First-principles data

When a (001) slab of Ga8Al7Ge2SiAs14 (Cm, #8) is calculated with r²SCAN, the molecular NH3 adsorption energy (DFT, r2SCAN) is -1.58 eV. We ran r²SCAN on a (10-10) slab of Sr3Yb2As3 (P63/mcm, #193) and found that its molecular NH3 adsorption energy (DFT, r2SCAN) is -0.71 eV. We ran r²SCAN on a (112) slab of Ba5Ge3O (P4/ncc, #130) and found that its molecular NH3 adsorption energy (DFT, r2SCAN) is -0.70 eV. We ran r²SCAN on a (001) slab of Ba4Zn2O (I4/mmm, #139) and found that its molecular NH3 adsorption energy (DFT, r2SCAN) is -0.56 eV. We ran r²SCAN on a (112) slab of UCo2AsN (Cmcm, #63) and found that its molecular NH3 adsorption energy (DFT, r2SCAN) is -0.95 eV. When a (101) slab of CaNiAs (Pnma, #62) is calculated with r²SCAN, the molecular NH3 adsorption energy (DFT, r2SCAN) is -0.77 eV. We ran r²SCAN on a (101) slab of CaMgGe (Pnma, #62) and found that its molecular NH3 adsorption energy (DFT, r2SCAN) is -0.90 eV. We ran r²SCAN on a (010) slab of YNi4In (Cmmm, #65) and found that its molecular NH3 adsorption energy (DFT, r2SCAN) is -0.75 eV. We ran r²SCAN on the (102) surface of Al4BiSb3 (I-42m) and found that its molecular NH3 adsorption energy (DFT, r2SCAN) is -1.50 eV. We ran r²SCAN on the (10-11) surface of Mo3Se4 (R-3) and found that its molecular NH3 adsorption energy (DFT, r2SCAN) is -1.28 eV. When a (10-11) slab of Li2BaMg2Si2 (R-3m, #166) is calculated with r²SCAN, the molecular NH3 adsorption energy (DFT, r2SCAN) is -0.67 eV. We ran r²SCAN on a (110) slab of Heusler Co2MnSn and found that its molecular NH3 adsorption energy (DFT, r2SCAN) is -0.71 eV. We ran r²SCAN on the (0001) surface of AlB2-type MgB2 (P6/mmm) and found that its molecular NH3 adsorption energy (DFT, r2SCAN) is -1.00 eV. We ran r²SCAN on a (111) slab of TiSn3 (P42/mnm, #136) and found that its molecular NH3 adsorption energy (DFT, r2SCAN) is -1.28 eV. We ran r²SCAN on a (101) slab of VNi14Si (P4/mmm, #123) and found that its molecular NH3 adsorption energy (DFT, r2SCAN) is -1.21 eV. We ran r²SCAN on a (103) slab of Ba4GeO3 (P21/m, #11) and found that its molecular NH3 adsorption energy (DFT, r2SCAN) is -0.80 eV. When a (110) slab of Ca2HgAl (Fm-3m, #225) is calculated with r²SCAN, the molecular NH3 adsorption energy (DFT, r2SCAN) is -0.78 eV. We ran r²SCAN on the (110) surface of Na2Sr5Ca4Sn3O4 (Cmmm) and found that its molecular NH3 adsorption energy (DFT, r2SCAN) is -0.87 eV. When the (100) surface of Sr3Cu2In3 (C2/m) is calculated with r²SCAN, the molecular NH3 adsorption energy (DFT, r2SCAN) is -0.76 eV. When a (11-20) slab of Al2BiSb (R3m, #160) is calculated with r²SCAN, the molecular NH3 adsorption energy (DFT, r2SCAN) is -1.38 eV. We ran r²SCAN on a (100) slab of Ca3VAs3 (Pnma, #62) and found that its molecular NH3 adsorption energy (DFT, r2SCAN) is -0.83 eV. We ran r²SCAN on the (201) surface of La4SiTe3 (Cmmm) and found that its molecular NH3 adsorption energy (DFT, r2SCAN) is -0.85 eV. We ran r²SCAN on a (111) slab of CrB-type YSi (Cmcm, #63) and found that its molecular NH3 adsorption energy (DFT, r2SCAN) is -0.99 eV. We ran r²SCAN on a (110) slab of Co2CrGe Heusler alloy and found that its molecular NH3 adsorption energy (DFT, r2SCAN) is -1.10 eV.